Calculated properties

According to DFT (PBE), tetragonal RbMg2AsS (I-4m2) (using the RbCd2AsS cell parameters) has a mean distance to the nearest neighbour of 2.664 Å and a mean distance from the Mg site to its 3 nearest neighbours of 2.603 Å.

At the DFT (PBE) level, a sheet of SnHgSe2 shows a mean distance to the nearest neighbour of 2.839 Å, a height between the outermost atoms of 3.240 Å, a lattice constant a of 4.038 Å, a lattice constant b of 4.090 Å and a mean distance from the Hg site to its 3 nearest neighbours of 2.875 Å.

At the DFT (PBEsol) level, HfZr3Si4 (Pm) (+1.2% shear strain between [100] and [010]) shows a mean distance to the nearest neighbour of 2.573 Å, a shortest distance from Zr to its first shell of neighbours of 2.703 Å and a longest distance from Zr to its first shell of neighbours of 2.900 Å.

According to DFT (PBEsol), monoclinic Al2B3N5 (C2) (+3% biaxial strain in (001), no Poisson relaxation) has a mean distance to the nearest neighbour of 1.666 Å, a shortest distance from Al to its first shell of neighbours of 1.875 Å and a longest distance from Al to its first shell of neighbours of 1.897 Å.